DFT results

Task: estimate the LDA result for Hg4MgSTe4 in I-4m2, no. 119 (pressurized to 6 GPa) (remark: without LO-TO splitting).
Answer: highest-frequency Γ mode without LO–TO splitting 311 cm^-1

Q: What does PBEsol give for Al5N2P3 in Imm2, no. 44?
A: The Debye characteristic temperature from elastic data is 627.4 K.

Task: estimate the M11 result for GeSi7 in Pmm2.
Answer: calculated E_g^dir 5.367 eV

Task: estimate the EV93 result for montroydite (HgO) (+1% biaxial strain parallel to (001)).
Answer: calculated E_g^dir 1.867 eV

Q: What does LDA give for GaInSb2 in P-4m2, no. 115?
A: The enthalpy of formation is -0.09 eV per atom.

Task: estimate the PBEsol on HSE06 bands with spin–orbit coupling result for tetragonal SiS2 in I-42d, no. 122.
Answer: basal-plane μ_p at 300 K 23.24 cm²/(V s), c-axis hole mobility at 300 K 22.97 cm²/(V s), hole mobility along the stress direction at 300 K 23.24 cm²/(V s) and average hole mobility perpendicular to the stress at 300 K 23.10 cm²/(V s)

Task: estimate the HSE12s result for PbHf3C in Cmcm, no. 63.
Answer: calculated bandgap 0.00 eV

Task: estimate the PET-OMat-S+D3(BJ) (machine-learned potential) result for MgB2Se4 in I4/m, no. 87.
Answer: enthalpy of formation -0.35 eV per atom

Task: estimate the r2SCAN result for CsH2As in C2.
Answer: total (electronic + ionic) dielectric constant 9.0

Q: What does PBEsol give for TiSi2C3 in Pmm2, no. 25?
A: The modulus of rigidity (Hill average) is 87.25 GPa, the polycrystalline Young's modulus (Hill) is 228.4 GPa, the Poisson's ratio from the Hill-averaged bulk and shear moduli is 0.309, the isotropic aggregate V_P is 9.544 km s⁻¹ and the transverse elastic wave velocity in the polycrystal is 5.016 km s⁻¹.

Q: What does PBEsol give for rhombohedral GeTe (remark: without LO-TO splitting)?
A: The highest-frequency Γ mode without LO–TO splitting is 119 cm^-1.
In experiments on it, the highest zone-centre phonon is 140 cm⁻¹ (rhombohedral, A1 mode, Raman).

Q: What does LDA give for RbMgBi in P4/nmm?
A: The lowest ω_opt(Γ) (< 0 if imaginary) is 51.48 cm^-1.

Task: estimate the r2SCAN result for Au5W in P2/m, no. 10 (remark: doubtful: the cells may be in different spin or electronic states, so their differences needn't come from the stated change).
Answer: atomic volume 17.2 Å³/atom

Q: What does evGW0@r2SCAN give for InAgTe2 in I-42m, no. 121 (-0.5% biaxial strain parallel to (110))?
A: The calculated bandgap is 1.92 eV.
When unstrained InAgTe2 (I-42d) is measured, the band gap is 1.0 eV.

Q: What does HSE06 give for Al3Ru2Ca in P4/mmm, no. 123?
A: The calculated bandgap is 0.00 eV.

Task: estimate the PET-MAD-S 1.6 (machine-learned potential) result for Be2Zn2TeSe3 in C2.
Answer: enthalpy of formation -0.79 eV per atom